When the gas-phase dissociation P(OEt)⁺ → P + OEt⁺ (rearranged) is calculated with ωB97M-V//ωB97X-D3(BJ) (remark: not checked against measurements), the 0 K dissociation energy is 1.98 eV.
When the gas-phase dissociation Sn(OtBu)2⁺ → Sn(OtBu)⁺ + OtBu is calculated with ωB97M-V//ωB97X-D3(BJ) (remark: not checked against measurements), the 0 K dissociation energy is 1.36 eV.
We ran ωB97M-V//ωB97X-D3(BJ) on the gas-phase dissociation GeH(OMe)3⁺ → Ge(OMe)3 + H⁺ (remark: not checked against measurements) and found that its 0 K dissociation energy is 7.46 eV.
We ran ωB97M-V//ωB97X-D3(BJ) on the gas-phase dissociation GaMe2(OH2)⁺ → GaMe(OH2)⁺ + CH3 (remark: not checked against measurements) and found that its 0 K dissociation energy is 3.41 eV.
We ran ωB97M-V//ωB97X-D3(BJ) on cleavage of free PO<sub>2</sub>H⁺ into P(O)H and O with the charge retained on the O fragment (remark: not checked against measurements) and found that its 0 K dissociation energy is 7.20 eV.
When the gas-phase dissociation GeH3(SMe)⁺ → GeH3⁺ + SMe is calculated with ωB97M-V//ωB97X-D3(BJ) (remark: not checked against measurements), the 0 K dissociation energy is 2.31 eV.
We ran ωB97M-V//ωB97X-D3(BJ) on the gas-phase dissociation Ir(MeCp)(C2H4)⁺ → Ir(MeCp)⁺ + C2H4 (remark: not checked against measurements) and found that its 0 K dissociation energy is 2.47 eV.
When the gas-phase dissociation HfMeCl⁺ → HfCl + CH3⁺ is calculated with ωB97M-V//ωB97X-D3(BJ) (remark: not checked against measurements), the 0 K dissociation energy is 5.82 eV.
When cleavage of free HfCl<sub>2</sub>I⁺ into HfCl<sub>2</sub> and I with the charge retained on the I fragment is calculated with ωB97M-V//ωB97X-D3(BJ) (remark: not checked against measurements; includes a large, rough spin-orbit shift), the 0 K dissociation energy is 6.11 eV.
We ran ωB97M-V//ωB97X-D3(BJ) on the gas-phase dissociation AlMe2(OAc)⁺ → AlMe(OAc) + CH3⁺ (remark: not checked against measurements) and found that its 0 K dissociation energy is 4.71 eV.
When the gas-phase dissociation InMe2(SiMe3)⁺ → InMe2⁺ + SiMe3 is calculated with ωB97M-V//ωB97X-D3(BJ) (remark: not checked against measurements), the 0 K dissociation energy is 1.26 eV.
We ran ωB97M-V//ωB97X-D3(BJ) on the gas-phase dissociation Ti(MeCp)I3⁻ → Ti(MeCp)I2⁻ + I (remark: not checked against measurements; far from the other functionals) and found that its 0 K dissociation energy is 2.77 eV.
When cleavage of free NH<sub>2</sub>Br⁺ into NHBr and H with the charge retained on the H fragment is calculated with ωB97M-V//ωB97X-D3(BJ) (remark: not checked against measurements), the 0 K dissociation energy is 8.10 eV.
We ran ωB97M-V//ωB97X-D3(BJ) on the gas-phase dissociation W(CO)5(PH3)⁺ → W(CO)5 + PH3⁺ (remark: not checked against measurements; far from the other functionals) and found that its 0 K dissociation energy is 3.96 eV.
When the breakup of the free negative ion MoClBr<sub>3</sub>⁻ into MoBr<sub>3</sub> and Cl⁻ fragments is calculated with ωB97M-V//ωB97X-D3(BJ) (remark: not checked against measurements), the 0 K dissociation energy is 2.79 eV.
We ran ωB97M-V//ωB97X-D3(BJ) on the gas-phase dissociation ZnEt(OH)⁺ → ZnEt⁺ + OH (remark: not checked against measurements) and found that its 0 K dissociation energy is 1.95 eV.
When the dissociation of gaseous As(NCO)<sub>3</sub>⁻ into As(NCO)<sub>2</sub> and NCO⁻ is calculated with ωB97M-V//ωB97X-D3(BJ) (remark: not checked against measurements), the 0 K dissociation energy is 1.40 eV.
We ran ωB97M-V//ωB97X-D3(BJ) on the breakup of the free negative ion CF<sub>3</sub>CHO⁻ into CF<sub>3</sub>CO and H⁻ fragments (parent molecule: trifluoroacetaldehyde) (remark: not checked against measurements) and found that its 0 K dissociation energy is 3.63 eV.
We ran ωB97M-V//ωB97X-D3(BJ) on the gas-phase dissociation Ru(allyl)Cl(CO)⁻ → Ru(allyl)(CO)⁻ + Cl (remark: not checked against measurements; a ground state's spin is unsure) and found that its 0 K dissociation energy is 4.78 eV.
When the gas-phase dissociation GeHI3⁺ (rearranged) → GeHI2⁺ + I is calculated with ωB97M-V//ωB97X-D3(BJ) (remark: not checked against measurements), the 0 K dissociation energy is 0.87 eV.
We ran ωB97M-V//ωB97X-D3(BJ) on the gas-phase dissociation Se(SiMe3)2⁺ → Se(SiMe3)⁺ + SiMe3 (remark: not checked against measurements) and found that its 0 K dissociation energy is 4.19 eV.
When the gas-phase dissociation Rh(OMe)3⁻ → Rh(OMe)2⁻ (rearranged) + OCH3 is calculated with ωB97M-V//ωB97X-D3(BJ) (remark: not checked against measurements; unsure, as CCSD(T) disagrees), the 0 K dissociation energy is 2.33 eV.
We ran ωB97M-V//ωB97X-D3(BJ) on the breakup of the free negative ion CH<sub>2</sub>NH<sub>2</sub>⁻ into NH<sub>2</sub>CH and H⁻ fragments (parent molecule: aminomethyl radical) (remark: not checked against measurements; the ion is at best metastable) and found that its 0 K dissociation energy is 1.76 eV.
We ran ωB97M-V//ωB97X-D3(BJ) on Mo(NH<sub>2</sub>)⁻ formation by gas-phase elimination of atomic O from MoO(NH<sub>2</sub>)⁻ (remark: not checked against measurements) and found that its 0 K dissociation energy is 6.75 eV.